We ran r²SCAN on C_Si at the 90° Shockley partial in cubic Si (Fd-3m, no. 227) (Burgers vector 1/6⟨112⟩, line along ⟨110⟩, glide plane (111), core structure: glide set, with the double-period reconstruction, one defect per 15.4 Å of line) and found that its dNN(C), bulk, q = 0 is 2.01 Å, its Löwdin partial charge of C in the bulk for the 0 charge state is -0.77 e and its bulk defect relaxation volume (q = 0) is -25.1 Å^3.